{"formula": "Cs3YF7", "sg": "Cm", "xc": "r²SCAN shifted to the HSE06 gap", "photon energy at which the direct absorption coefficient reaches 1 μm⁻¹ [eV]": 3.06, "theoretical blueshift of the absorption onset from the bandgap [eV]": 0.06, "photon energy at which the direct absorption coefficient reaches 10 μm⁻¹ [eV]": 3.36, "optical absorption coefficient for vertical transitions at a wavelength of 589 nm [per μm]": 0.00, "theoretical maximum power conversion efficiency of a 0.5 μm thick solar cell from direct absorption [%]": 3.6}